amorphous Al2O3 with 7.2 OH groups/nm², C atom (bonded to 3 H and N; one of 6 alike) of intact adsorbed ZrCp(NMe2)3, coverage 0.45 per nm²
functional: r2SCAN ΔSCF on r2SCAN+rVV10 geometries
remark: its lab check passed, but had no case like this; one small patch, and a learned potential made the glass; the surface is metastable, as it has a lower form; at best metastable, as a reacted form is lower; a bond of the surface opens
EB(C 1s) (adsorbate-free surface E_vac = 0, calibrated to one experimental line): 290.83 eV

amorphous HfO2 with 6.7 OH groups/nm², C atom (in C6H17HfN2O; bonded to 2 H, N and C; 1.1 Å below the adsorbate-free surface's top heavy atom) of the adsorbed product of the step O-Hf(NEtMe)3* + H2O → O-Hf(NEtMe)2(OH)* + HNEtMe (earlier: Hf(NEtMe)4 binds at O-H and loses NEtMe as HNEtMe), coverage 0.84 per nm²
functional: PBEsol ΔSCF on r2SCAN+rVV10 geometries
remark: its lab check passed, but had no case like this; one small patch, and a learned potential made the glass; the product may have lower forms
EB(C 1s) (adsorbate-free surface E_vac = 0, calibrated to one experimental line): 289.58 eV

bare (0001) β-Si3N4, C atom (in C6H18N3Si; bonded to 3 H and N; C-N 1.49 Å) of reacted SiH(NMe2)3 (split into C6H18N3Si (on N and Si) and H (on N)), coverage 0.67 per nm²
functional: r2SCAN ΔSCF on r2SCAN+rVV10 geometries
remark: its lab check passed, but had no case like this; the surface is metastable, as it has a lower form; other products may be lower
EB(C 1s) (adsorbate-free surface E_vac = 0, calibrated to one experimental line): 290.52 eV